Computed values

Task: estimate the r2SCAN meta-GGA result for an orthorhombic Sc₂ZrN₃(010) slab (Immm, #71).
Answer: surface energy 1.5 J/m2

Task: estimate the r2SCAN meta-GGA result for Rb2CaCdF6 (P4/mbm).
Answer: electronic permittivity by r2SCAN 2.19

Task: estimate the r2SCAN meta-GGA result for orthorhombic Li₁₄MnN₅ (Cmcm, #63).
Answer: density 1.67 g/cm³, energy above competing phases 47 meV/atom and cohesive energy 2.91 eV/atom

Q: What does r2SCAN meta-GGA give for a neutral Zr vacancy in cubic BaSrZrNbO₆ (F-43m, #216) (Zr-rich)?
A: The formation energy is 2.9 eV.

Task: estimate the r²SCAN+rVV10 result for cubic Cd₄Zn₁₂S₁₅ (I-43m, #217).
Answer: magnetic moment 0.0 μB/atom

Task: estimate the r²SCAN+U result for Rb2V3O8 (P4bm).
Answer: density 3.38 g/cm³ and energy above competing phases -25 meV/atom

In experiments on Hf (hexagonal, P63/mmc), the bulk modulus is 110 GPa.
Q: What does r2SCAN meta-GGA give for face-centered cubic hafnium?
A: The bulk modulus is 103 GPa.

Task: estimate the DFT (PBEsol) result for tetragonal Cs₂Zr₉Ru₁₂Al₅Bi₂ (P-4m2, #115).
Answer: density 8.05 g/cm³, energy above competing phases 50 meV/atom and states at Fermi level 0.67 per eV per atom

Q: What does r²SCANh give for triclinic NaLa₇Ta₇IO₃₂ (P1, #1)?
A: The density is 7.40 g/cm³ and the energy above competing phases is 10 meV/atom.

Task: estimate the HSE06+D3 result for Cs4Na3CaBiTe3 (C2/m).
Answer: volume 38 Å³/atom

Task: estimate the HSEsol result for orthorhombic scandium oxyorthosilicate (Pnnm, #58).
Answer: formation energy -3.5 eV/atom

Task: estimate the r²SCAN+rVV10 result for an orthorhombic RbDy₂CuS₄(131) slab (Cmcm, #63).
Answer: surface energy 0.8 J/m2